## LiPrSn (space group P6₃mc, hexagonal)
DFT-r2SCAN results
DOS at EF with SOC: 0.19 per eV per atom

## Ti₄PtN₂ (space group Cmcm, orthorhombic)
DFT-r2SCAN results
DOS at EF with SOC: 0.56 per eV per atom
E_coh (SOC): 6.24 eV/atom

## YInGaSn (space group Pmmm)
DFT-r2SCAN results
DOS at EF with SOC: 0.39 per eV per atom

## LaScTe3 (space group Pnma)
r2SCAN+rVV10 results
DOS at EF with SOC: 0.03 per eV per atom

## Pd₃Au₂Bi (space group P3̄m1, trigonal)
DFT-r2SCAN results
DOS at EF with SOC: 0.41 per eV per atom

## LaAuTe (space group P4/nmm, tetragonal)
r2SCAN+rVV10 results
DOS at EF with SOC: 0.07 per eV per atom

## Pt₅Al₂Ge (space group Pbam, orthorhombic)
DFT-r2SCAN results
DOS at EF with SOC: 0.42 per eV per atom

## Y₄RhTe₂Se (space group P2/m, monoclinic)
r2SCAN+rVV10 results
DOS at EF with SOC: 0.60 per eV per atom

## ThAs₂ (space group Pnma, orthorhombic)
DFT-r2SCAN results
DOS at EF with SOC: 0.06 per eV per atom

## NiPt₃Ge₂ (space group Ibam, orthorhombic)
DFT-r2SCAN results
DOS at EF with SOC: 0.18 per eV per atom

## CaLaAgAu (space group F4̄3m, cubic)
DFT-r2SCAN results
DOS at EF with SOC: 0.72 per eV per atom

## Ta₂Al₄C₅ (space group R3̄m, rhombohedral)
DFT-r2SCAN results
DOS at EF with SOC: 0.13 per eV per atom
E_coh (SOC): 6.48 eV/atom

## CaIrGa₃Al (space group Pmma, orthorhombic)
DFT-r2SCAN results
DOS at EF with SOC: 0.21 per eV per atom

## HfCu8In3 (space group R3m)
DFT-r2SCAN results
DOS at EF with SOC: 0.24 per eV per atom

## Sc₅Ru₄Hg (space group P4/mmm, tetragonal)
DFT-r2SCAN results
DOS at EF with SOC: 0.54 per eV per atom

## La₆BiSb₃Te₂ (space group C2/m, monoclinic)
r2SCAN+rVV10 results
DOS at EF with SOC: 0.38 per eV per atom

## K₂Pa₂PuSe₆ (space group C2/m, monoclinic)
r2SCAN+rVV10 results
DOS at EF with SOC: 0.52 per eV per atom

## KBi₄S₆ (space group Cmcm, orthorhombic)
r2SCAN+rVV10 results
DOS at EF with SOC: 0.15 per eV per atom

## HfZr₃S₆ (space group C2/m, monoclinic)
DFT-r2SCAN results
DOS at EF with SOC: 0.45 per eV per atom
E_coh (SOC): 5.88 eV/atom

## Sr₂Rh₃Sn₄ (space group Fmmm, orthorhombic)
DFT-r2SCAN results
DOS at EF with SOC: 0.45 per eV per atom

## VW₂Ir₃ (space group Pmmm, orthorhombic)
DFT-r2SCAN results
DOS at EF with SOC: 0.59 per eV per atom
E_coh (SOC): 6.87 eV/atom

## Rh₂Pt (space group Pnma, orthorhombic)
DFT-r2SCAN results
DOS at EF with SOC: 1.48 per eV per atom
E_coh (SOC): 5.25 eV/atom

## In₇GaBi₂ (space group C2/c, monoclinic)
r2SCAN+rVV10 results
DOS at EF with SOC: 0.41 per eV per atom

## AuInTe₂ (space group P3m1, trigonal)
r2SCAN+rVV10 results
DOS at EF with SOC: 0.16 per eV per atom